DFT results

TlAlBr4 [C2/m], sheet, 2 layers by rev-vdW-DF2 => hole conductivity effective mass (directional harmonic mean) 0.720 m_0
lead zirconium tin oxide (Pb₃ZrSn₂O₉) [Amm2] by DFT (LDA) => hole conductivity effective mass (directional harmonic mean) 0.944 m_0
PtSnS₂Se₂ [P2/m], free-standing 2D crystal, 2 monolayers by r2SCAN+D3(BJ) (remark: doubtful) => hole conductivity effective mass (directional harmonic mean) 0.874 m_0
barium strontium titanium oxide (Ba₂SrTi₃O₉) [P3m1] by DFT (PBE) => hole conductivity effective mass (directional harmonic mean) 1.414 m_0, ΔH_mix relative to BaTiO₃ (R3m) and SrTiO₃ (R3m) 5.927 meV atom⁻¹
Mg5HgSSe5 [Cm] by DFT (PBEsol) (remark: doubtful) => hole conductivity effective mass (directional harmonic mean) 0.844 m_0
SnZn₃MgSiO₈ [R3m] by DFT (r2SCAN) (remark: doubtful) => hole conductivity effective mass (directional harmonic mean) 1.362 m_0
magnesium mercury sulfide (MgHgS₂) [P4̄m2] by GLLB-SC => hole conductivity effective mass (directional harmonic mean) 0.477 m_0
2H-gallium monosulfide, free-standing 2D crystal, 3 monolayers by DFT (LDA) => hole conductivity effective mass (directional harmonic mean) 4.761 m_0
MgP₂SnS₆ [C2] by DFT (LDA) => hole conductivity effective mass (directional harmonic mean) 0.939 m_0
La2B4O8BrCl [P1] by DFT (PBEsol) (remark: doubtful) => hole conductivity effective mass (directional harmonic mean) 2.130 m_0
GaAlInSc₂N₅ [Imm2] by DFT (PBEsol) => hole conductivity effective mass (directional harmonic mean) 0.473 m_0, maximum phonon frequency at Γ (simulation cell) 663.1 cm⁻¹
Sc2GeSiO7 [Cm] by optB86b-vdW (remark: doubtful) => hole conductivity effective mass (directional harmonic mean) 2.862 m_0
SnGeS2Se2 [Pm] by PBE+D3(BJ) (remark: doubtful: the gap is so narrow that the bands may be inverted) => hole conductivity effective mass (directional harmonic mean) 0.580 m_0
Sn₄PbSrBa₂O₁₂ [I4/mmm] by DFT (r2SCAN) (remark: doubtful) => hole conductivity effective mass (directional harmonic mean) 1.135 m_0
YScAl2N4 [Cmmm] by DFT (PBEsol) => hole conductivity effective mass (directional harmonic mean) 0.262 m_0, maximum phonon frequency at Γ (simulation cell) 731.9 cm⁻¹
SnPbZrTiO6 [Pmm2] by DFT (PBEsol) => hole conductivity effective mass (directional harmonic mean) 0.480 m_0, maximum phonon frequency at Γ (simulation cell) 760.8 cm⁻¹
PbSbAsO₆ [P312] by DFT (PBEsol) => hole conductivity effective mass (directional harmonic mean) 0.657 m_0
Sn₃Zn₂Mg₂GeO₁₂ [R3] by DFT (PBE) (remark: doubtful) => hole conductivity effective mass (directional harmonic mean) 2.378 m_0
B₁₂P₆As₃BiSb₂ [Pm] by GFN1-xTB (tight binding) => hole conductivity effective mass (directional harmonic mean) 0.231 m_0, ΔH_mix relative to B₄P₂AsSb (Pmm2) and B₄P₂AsBi (Pmm2) -9.706 meV atom⁻¹
ScAlO₃ (scandium orthoaluminate) [R3c] by DFT (PBE) => hole conductivity effective mass (directional harmonic mean) 1.095 m_0, VRH shear modulus G 98.35 GPa, isotropic Young's modulus in the Voigt–Reuss–Hill (VRH) scheme 249.1 GPa, single-crystal elastic constant C11 363.3 GPa, single-crystal elastic constant C12 163.8 GPa, single-crystal elastic constant C13 89.30 GPa [experiment: ScAlO3 (perovskite, Pnma): shear modulus = 140 GPa (isotropic aggregate value)]
Bi₃Y₂SbO₈Br₂ [I4mm] by DFT (PBEsol) => hole conductivity effective mass (directional harmonic mean) 0.998 m_0, maximum phonon frequency at Γ (simulation cell) 561.0 cm⁻¹, ΔH_mix relative to YBi₂O₄Br (P4/mmm) and YSb₂O₄Br (P4/mmm) -6.984 meV atom⁻¹
MoSSe [C2/m], sheet, 2 layers by rev-vdW-DF2 => hole conductivity effective mass (directional harmonic mean) 1.208 m_0
yttrium lutetium oxide (YLuO₃) [R3c] by DFT (PBE) (remark: doubtful) => hole conductivity effective mass (directional harmonic mean) 2.295 m_0
ZnSiN2 [P3m1] by DFT (r2SCAN) => hole conductivity effective mass (directional harmonic mean) 0.743 m_0